Q: What does CCSD(T)//ωB97X-D3(BJ) give for the gas-phase dissociative electron attachment e⁻ + GeMe(OMe)2 → Ge(OMe)2⁻ + CH3 (remark: not checked against measurements)?
A: The thermodynamic energy threshold E_thr at 0 K is 0.75 eV.

Task: estimate the CCSD(T)//ωB97X-D3(BJ) result for the gas-phase dissociative ionization e⁻ + PtMe3(NH2) → PtMe2(NH2) + CH3⁺ + 2 e⁻ (remark: not checked against measurements).
Answer: thermodynamic energy threshold E_thr at 0 K 11.89 eV

Task: estimate the B2GP-PLYP-D3(BJ)//ωB97X-D3(BJ) result for the gas-phase dissociative ionization e⁻ + MnEt(CO)4 → Mn(CO)4⁺ + C2H5 + 2 e⁻ (remark: not checked against measurements; a ground state's spin is unsure).
Answer: thermodynamic energy threshold E_thr at 0 K 10.97 eV

Q: What does CCSD(T)//ωB97X-D3(BJ) give for the gas-phase dissociative electron attachment e⁻ + Sn(GeH3)Cl3 → Sn(GeH3)Cl2 + Cl⁻ (remark: not checked against measurements)?
A: The thermodynamic energy threshold E_thr at 0 K is 0.18 eV.

Q: What does CCSD(T)//ωB97X-D3(BJ) give for the gas-phase dissociative electron attachment e⁻ + GaMe3(SMe2) → GaMe2(SMe2)⁻ (as loosely held pieces) + CH3 (remark: not checked against measurements)?
A: The thermodynamic energy threshold E_thr at 0 K is 2.52 eV.

Q: What does PBE0-D3(BJ)//ωB97X-D3(BJ) give for the gas-phase dissociative ionization e⁻ + SbCl2(NiPr2) → SbCl(NiPr2)⁺ + Cl + 2 e⁻ (remark: not checked against measurements)?
A: The thermodynamic energy threshold E_thr at 0 K is 10.09 eV.

Task: estimate the r2SCAN-D4//ωB97X-D3(BJ) result for the gas-phase dissociative ionization e⁻ + PMe2(NiPr2) → PMe(NiPr2)⁺ + CH3 + 2 e⁻ (remark: not checked against measurements).
Answer: thermodynamic energy threshold E_thr at 0 K 8.67 eV

Task: estimate the PBE0-D3(BJ)//ωB97X-D3(BJ) result for the gas-phase dissociative ionization e⁻ + SiBr(NMe2)3 → SiBr(NMe2)2 + NMe2⁺ (rearranged) + 2 e⁻ (remark: not checked against measurements).
Answer: thermodynamic energy threshold E_thr at 0 K 9.82 eV

Task: estimate the ωB97M-V//ωB97X-D3(BJ) result for the gas-phase ion-pair formation e⁻ + AlH(NMe2)2 → AlH(NMe2)⁻ + NMe2⁺ (rearranged) + e⁻ (remark: not checked against measurements).
Answer: thermodynamic energy threshold E_thr at 0 K 8.61 eV

Task: estimate the r2SCAN-D4//ωB97X-D3(BJ) result for the gas-phase ion-pair formation e⁻ + Zr(OMe)4(OMe2) → Zr(OMe)3(OMe2)⁺ + OCH3⁻ + e⁻ (remark: not checked against measurements).
Answer: thermodynamic energy threshold E_thr at 0 K 7.50 eV

Task: estimate the PBE0-D3(BJ)//ωB97X-D3(BJ) result for the gas-phase dissociative electron attachment e⁻ + CrO2(OiPr)2 → CrO2(OiPr) + OiPr⁻ (remark: not checked against measurements; the double hybrid and the other functionals disagree).
Answer: thermodynamic energy threshold E_thr at 0 K 1.36 eV

Task: estimate the ωB97M-V//ωB97X-D3(BJ) result for the gas-phase ion-pair formation e⁻ + Co(EtCp)F → CoF⁻ + EtCp⁺ + e⁻ (remark: not checked against measurements; a ground state's spin is unsure).
Answer: thermodynamic energy threshold E_thr at 0 K 10.00 eV

Task: estimate the CCSD(T)//ωB97X-D3(BJ) result for the gas-phase dissociative ionization e⁻ + TaCl5(NH3) → TaCl5⁺ + NH3 + 2 e⁻ (remark: not checked against measurements).
Answer: thermodynamic energy threshold E_thr at 0 K 11.54 eV

Q: What does r2SCAN-D4//ωB97X-D3(BJ) give for the gas-phase dissociative ionization e⁻ + PH(NEt2)2 → PH(NEt2)⁺ + NEt2 + 2 e⁻ (remark: not checked against measurements)?
A: The thermodynamic energy threshold E_thr at 0 K is 9.02 eV.

Q: What does B2GP-PLYP-D3(BJ)//ωB97X-D3(BJ) give for the gas-phase dissociative ionization e⁻ + Se(NH2)(OtBu) → Se(NH2) + OtBu⁺ (rearranged) + 2 e⁻ (remark: not checked against measurements)?
A: The thermodynamic energy threshold E_thr at 0 K is 8.12 eV.

Q: What does ωB97M-V//ωB97X-D3(BJ) give for the reaction TaF₄(NiPr₂)(g) + e⁻ → TaF₄(g) + NiPr₂⁻(g) (remark: not checked against measurements)?
A: The thermodynamic energy threshold E_thr at 0 K is 3.04 eV.

Task: estimate the B2GP-PLYP-D3(BJ)//ωB97X-D3(BJ) result for the gas-phase dissociative electron attachment e⁻ + SeH(NEt2) → SeH + NEt2⁻ (remark: not checked against measurements).
Answer: thermodynamic energy threshold E_thr at 0 K 1.31 eV

Task: estimate the B2GP-PLYP-D3(BJ)//ωB97X-D3(BJ) result for the gas-phase dissociative ionization e⁻ + Hf(OMe)4(py) → Hf(OMe)4 + pyridine⁺ + 2 e⁻ (py: pyridine) (remark: not checked against measurements).
Answer: thermodynamic energy threshold E_thr at 0 K 9.85 eV

Task: estimate the PBE0-D3(BJ)//ωB97X-D3(BJ) result for the gas-phase dissociative electron attachment e⁻ + Se(NH2)(OtBu) → Se(OtBu)⁻ + NH2 (remark: not checked against measurements).
Answer: thermodynamic energy threshold E_thr at 0 K 0.81 eV

Q: What does CCSD(T)//ωB97X-D3(BJ) give for the gas-phase dissociative electron attachment e⁻ + Mo(NtBu)Cl → Mo(NtBu)⁻ + Cl (remark: not checked against measurements; some of this molecule's thresholds have a large triples correction)?
A: The thermodynamic energy threshold E_thr at 0 K is 4.18 eV.

Q: What does PBE0-D3(BJ)//ωB97X-D3(BJ) give for the gas-phase dissociative ionization e⁻ + Mn(OH)(hfac) → Mn(hfac) + OH⁺ + 2 e⁻ (hfac: hexafluoroacetylacetonato) (remark: not checked against measurements)?
A: The thermodynamic energy threshold E_thr at 0 K is 17.14 eV.

Q: What does ωB97M-V//ωB97X-D3(BJ) give for the gas-phase dissociative ionization e⁻ + Y(allyl)3 → Y(allyl)2⁺ + allyl + 2 e⁻ (remark: not checked against measurements)?
A: The thermodynamic energy threshold E_thr at 0 K is 8.21 eV.

Q: What does r2SCAN-D4//ωB97X-D3(BJ) give for the gas-phase ion-pair formation e⁻ + Pd(OH)(Me-amd) → Pd(OH)⁻ + Me-amd⁺ (rearranged) + e⁻ (Me-amd: N,N'-dimethylacetamidinato) (remark: not checked against measurements)?
A: The thermodynamic energy threshold E_thr at 0 K is 9.79 eV.

Q: What does CCSD(T)//ωB97X-D3(BJ) give for the gas-phase dissociative electron attachment e⁻ + MoCp(OMe) → MoCp + OCH3⁻ (remark: not checked against measurements)?
A: The thermodynamic energy threshold E_thr at 0 K is 3.55 eV.